{"compound": "the reaction Ru(cyclo[CH2CHCHCHCHCH])* → Ru* + cyclo[CH2CHCHCHCHCH]* on Ru(10-15) precovered with 11.8 O per nm²", "system": "1.35 nm² cell", "method": "RPBE//rev-vdW-DF2", "remark": "the layer rearranges into a higher form than its reference, and a lower one may exist; an adsorbed state may be short-lived; the barrier may be too high, as the path starts above the reactants' lowest state; the search may have missed a lower arrangement of the layer; a lower path may have been missed; only an estimate, as no saddle converged", "ETS − E(separately adsorbed products) [eV]": 1.55}